clean ruthenium (0001) surface, bis(ethylcyclopentadienyl)ruthenium adsorbed on a full inhibitor layer of methanesulfonic acid (bound by MeSO3H → CH3SO3* + ½ H2; 5.7 per nm²), 1.57 nm² cell by r2SCAN+rVV10 (remark: not checked against measurements; the reference layer relaxed to a lower form) → ΔE_ads for the molecularly adsorbed state (negative = stable) -0.84 eV
LiRhAl2 [Fm-3m, cubic], (110) top surface, current in that plane and perpendicular to [1-10], single crystal with fully diffuse surfaces by r2SCAN + a Boltzmann size-effect model (remark: not checked against measurements; its bulk resistivity comes from a calculation that missed its lab check) → square-wire resistivity at 295 K and 5 nm linewidth 26.2 μΩ cm, square-wire resistivity at 295 K and 10 nm linewidth 17.4 μΩ cm, square-wire resistivity at 295 K and 20 nm linewidth 12.8 μΩ cm
monoclinic (P21/c) HfO2, clamped to the polar phase's (011) plane at -3% biaxial strain, in its own lowest orientation by DFT-LDA (remark: not checked against measurements) → shortest axis of the pseudocubic unit cell 5.027 angstrom, intermediate pseudocubic lattice parameter 5.096 angstrom, max(apc, bpc, cpc) 5.321 angstrom
wurtzite aluminum nitride, titanium at the aluminum position, charge +1, no free-carrier scattering, 1e20 defects/cm³, 300 K, relaxation-time approximation by HSE06 (partly with r2SCAN force constants) + T-matrix and Boltzmann transport (remark: the same calculation in r2SCAN missed its lab check on dopants that give free carriers; the defect's scattering is probably a little low) → cut-off frequency below which phonon modes account for 50% of the lattice heat conduction 4.1 THz, phonon mean free path Λ corresponding to a normalized cumulative thermal conductivity of 50% 420 nm
one W atom replacing one Si atom 0.5 Å under the Si-terminated (112) face of MoSi2 in its tetragonal form by RPBE on rescaled rev-vdW-DF2 geometries (remark: the same calculation in rev-vdW-DF2 missed its lab check on pure metals; metastable, as a structure with a displaced host atom lies lower) → E_f(W_Si) with respect to solid W and Si 2.36 eV, energy of segregation from the corresponding site 4.4 Å deep to this site (negative if favorable) -0.08 eV
the gas-phase dissociative ionization e⁻ + RhCp(NCMe) → RhCp⁺ + MeCN + 2 e⁻, NCMe: acetonitrile by PBE0-D3(BJ)//ωB97X-D3(BJ) (remark: not checked against measurements) → thermodynamic energy threshold E_thr at 0 K 7.70 eV
amorphous indium gallium oxide with an atomic In:Ga ratio of 2:1, In atom (neighbours O at 2.09, 2.10, 2.10, 2.18 and 2.24 Å; nearest metal Ga at 3.06 Å; 2.33 Å from the defect) at an O vacancy (charge +1; the missing O was bonded to 3 In; nearest metals In at 1.9 Å, In at 2.1 Å, In at 2.3 Å, In at 3.4 Å and In at 3.4 Å) by LAK on r2SCAN geometries (remark: a learned potential made the glass; this form is never the stable one in HSE06) → s-projected atomic spin population (PAW sphere) 0.001 electrons, p component of the local spin magnetization in the PAW sphere -0.001 electrons, nd↑ − nd↓ in the atom's PAW sphere 0.001 electrons
CH3CH2CH3 adsorbed on Si-terminated ZrSi2(021) (axes c < a < b) by optB88-vdW//rev-vdW-DF2 (remark: the same calculation in rev-vdW-DF2 missed its lab check) → ΔE_ads (negative for stable adsorption) -0.37 eV, ΔE_form (ref. CH4(g) and H2(g)) 0.97 eV
gaseous TiOCl2⁺, doublet, cation of: dichlorooxotitanium by ωB97X-D3(BJ) → Hirshfeld charge of the titanium atom 0.97 e, Hirshfeld charge of the oxygen atom -0.23 e, per-atom Cl Hirshfeld charge 0.13 e, net Hirshfeld spin population at the Ti site 0.00, net Hirshfeld spin population at the O site 0.00, Hirshfeld spin on each Cl 0.50
amorphous phase of In-Ga-Zn-O with 4:1:1 cation stoichiometry, O atom (neighbours In at 2.08 Å (which has 6 O), In at 2.12 Å (5 O), In at 2.13 Å (5 O)), defect-free, quenched sample 3, 1 eV broadening, energy scale calibrated to ZnO's measured peak by r2SCAN with half a core hole (remark: such values missed their lab check; a learned potential made the glass) → O K-edge XANES onset energy at σ = 0.25 Mb 531.17 eV, centre of gravity of the oxygen K-edge X-ray absorption spectrum over 528–548 eV 538.49 eV, photon energy of the 1st of 3 absorption maxima at the oxygen K edge 532.9 eV, position of the 2nd of 3 oxygen K-edge absorption peaks 539.3 eV, energy position of peak 3 of 3 in the O K-edge absorption spectrum 545.2 eV
Pca2₁ ZrO2 with 9.38% Cd on cation sites, compensated by vacancies on 4.69% of O sites, stress-free, one quasi-random Zr29Cd3O61 cell, single domain, axis 1 the long one and 3 along the polarization as counted from fluorite by r2SCAN+rVV10 (remark: not checked against measurements; the polar phase is strongly distorted) → piezoelectric tensor component d33 2.2 pm/V, piezoelectric tensor component d31 8.1 pm/V, piezoelectric tensor component d32 -6.1 pm/V, piezoelectric tensor component d15 9.8 pm/V, piezoelectric tensor component d24 13.5 pm/V, piezoelectric strain coefficient d33,f of a laterally clamped film, along c 2.19 pm/V
non-crystalline InGaZnO4 formed by cooling at 270 kelvin per picosecond, O atom (bonded to 2 In, 1 Ga and 1 Zn at 1.90 to 2.28 Å), defect-free, quenched sample 7 by LAK on r2SCAN geometries (remark: such values missed their lab check; a learned potential made the glass; the sign means little, as η is near 1) → nuclear quadrupole coupling constant C_Q of ¹⁷O 1.91 MHz